Simulation summary

According to r²SCAN+rVV10, TaHfTe4 (space group P2/m) has an energy of formation of -0.7 eV per atom.
According to r2SCAN meta-GGA, Fe2MnMgAs2 (space group P4mm) has an energy of formation of -0.3 eV per atom.
According to r2SCAN meta-GGA, WTaTlO6 (space group Ima2) has an energy of formation of -2.5 eV per atom.
According to r2SCAN meta-GGA, Co3Rh (space group Pm-3m) has an energy of formation of 0.0 eV per atom.
According to r2SCAN meta-GGA, KFe2S3 (space group Cmcm) has an energy of formation of -0.7 eV per atom.
At the r²SCAN+U level, Li3CrF6 (space group R-3) shows an energy of formation of -3.1 eV per atom.
At the DFT (PBE) level, Zn2Au3Li2 (space group I2_13) shows an energy of formation of -0.3 eV per atom.
At the r2SCAN meta-GGA level, GaNa3SiO5 (space group Pna2_1) shows an energy of formation of -2.4 eV per atom.
At the DFT (PBE) level, NiHfGe (space group Pnma) shows an energy of formation of -0.7 eV per atom.
At the r2SCAN meta-GGA level, LaSr2SbO6 (space group P2_1/c) shows an energy of formation of -2.9 eV per atom.
At the DFT (PBE) level, ScGe (space group Cmcm) shows an energy of formation of -0.8 eV per atom.
According to DFT (PBE), CrCoB2 (space group Pnma) has an energy of formation of -0.3 eV per atom.
According to r²SCAN+U, WMoF6 (space group Pmna) has an energy of formation of -2.6 eV per atom.
At the r²SCAN+rVV10 level, Mn2KSe3 (space group C2/m) shows an energy of formation of -1.0 eV per atom.
At the r²SCAN+U level, MoKN2F4 (space group Cm) shows an energy of formation of -2.0 eV per atom.
According to r²SCAN+rVV10, Rb2Ac3AsS4 (space group R-3m) has an energy of formation of -2.1 eV per atom.
At the r2SCAN meta-GGA level, VNbSi (space group I4/mmm) shows an energy of formation of -0.7 eV per atom.
According to r2SCAN meta-GGA, SnCs2F6 (space group Fm-3m) has an energy of formation of -3.0 eV per atom.
According to DFT (PBE), Hf6O9N2 (space group P1) has an energy of formation of -3.0 eV per atom.
According to PBE0, KAtF4 (space group I4/mcm) has an energy of formation of -2.1 eV per atom.
According to HSEsol, BiOBr (space group P2_13) has an energy of formation of -0.9 eV per atom. Experimentally, BiOBr (P4/nmm) has a formation enthalpy of -297 kJ/mol.
At the DFT (PBE) level, NiMn2Ba2Sb4 (space group P4mm) shows an energy of formation of -0.5 eV per atom.
At the r2SCAN meta-GGA level, Fe3Zn2Ge (space group P6/mmm) shows an energy of formation of 0.1 eV per atom.
According to r2SCAN meta-GGA, LaAgNb2O7 (space group I-4m2) has an energy of formation of -2.8 eV per atom.